DFT results

1. low-density a-InGaZnO4 model with ρ = 5.24 g·cm⁻³, Zn atom (bonded to 5 O; 3.93 Å from the defect) at an O vacancy holding one H (charge +1; as H on metal; the missing O was bonded to 2 In, 1 Ga and 1 Zn; nearest metals Ga at 1.8 Å, Zn at 2.0 Å, In at 2.5 Å, In at 3.1 Å and In at 3.7 Å): r2SCAN (remark: not checked against measurements; a learned potential made the glass; without the cell's charged background, about 0.2 eV higher per unit of positive charge; with the core hole its sign may differ) Zn 1s BE shift (initial state only) vs. mean Zn BE of the defect-free film -0.34 eV, initial-state ΔBE(Zn 1s) vs. the same atom without the defect -0.01 eV